Within DFT (PBEsol), the point defect Bi_Te (site 4 of 7) in Cd2Hg4ZnTe7 (space group Cm) (substituted fraction x = 1/21) is found to have a substitution energy E_sub of 1.78 eV.
Within MACE-MPA-0 (machine-learned potential), the point defect Br_Te in PbTe2 (space group I4/mcm) (substituted fraction x = 1/16) is found to have a substitution energy E_sub of -0.76 eV.
Within optB88-vdW, the point defect Zn_Al (site 2 of 2) in V12Al3Ge (space group Pmmm) (substituted fraction x = 1/6) (remark: doubtful: it includes the strain energy of another functional's geometry) is found to have a substitution energy E_sub of 0.53 eV.
Within DFT-LDA, S substituting for As in In2AsSb (space group P4/nmm) (1 in 8) (remark: doubtful: it includes the strain energy of another functional's geometry) is found to have a substitution energy E_sub of -0.54 eV.
The point defect Hf_Zr (site 1 of 2) in Zr4C2SbS (space group P-6m2) (substituted fraction x = 1/16) was studied in DFT (PBEsol), where its substitution energy E_sub equals 0.11 eV.
Within r2SCAN+SOC, the point defect Ga_Al (site 3 of 3) in HfNi4Al3 (space group P4/mmm) (substituted fraction x = 1/12) (remark: doubtful: it includes the strain energy of another functional's geometry) is found to have a substitution energy E_sub of 0.62 eV.
Within r2SCAN meta-GGA, the point defect Br_Se in Sc4As3Se (space group Pm-3m) (substituted fraction x = 1/4) is found to have a substitution energy E_sub of 1.32 eV.
Zn substituting for Co (site 4 of 4) in Co8Ge5Si3 (space group R3) (1 in 16) was studied in r2SCAN meta-GGA, where its substitution energy E_sub equals 1.65 eV.
The point defect Ca_Lu in pyrochlore lutetium stannate (substituted fraction x = 1/8) was studied in r2SCAN meta-GGA, where its substitution energy E_sub equals 3.78 eV.
Within MACE-MPA-0+D3(BJ) (machine-learned potential), the point defect O_S (6-fold site) in barium hafnium sulfide (space group Cmmm) (substituted fraction x = 1/18) is found to have a substitution energy E_sub of -3.07 eV.
Within PET-OMat-S (machine-learned potential), Sn substituting for Hf (site 2 of 2) in Hf3Ti2N5 (space group I4/mmm) (1 in 15) is found to have a substitution energy E_sub of 6.56 eV.
As substituting for P (site 2 of 2) in Sr8AuP5 (space group I-4) (1 in 10) was studied in SG4, where its substitution energy E_sub equals -0.12 eV.
Within MACE-MPA-0 (machine-learned potential), Cu substituting for Ni (5-fold site) in TiNi2Si3 (space group I4/mmm) (1 in 16) is found to have a substitution energy E_sub of 1.52 eV.
Within SevenNet-l3i5 (machine-learned potential), the point defect Co_Ru in CrRuIr6 (space group P4/mmm) (substituted fraction x = 1/4) is found to have a substitution energy E_sub of 0.14 eV.
The point defect Pd_Au (next to 5 Au, 1 Cu and 5 In) in Au6CuIn3 (space group R-3) (substituted fraction x = 1/24) was studied in r2SCAN meta-GGA, where its substitution energy E_sub equals -0.50 eV.
The point defect In_Mg (next to 2 Ag, 6 Au and 6 Mg) in Mg3Au2Ag2 (space group C2/m) (substituted fraction x = 1/12) was studied in HSE06 hybrid DFT, where its substitution energy E_sub equals 0.50 eV.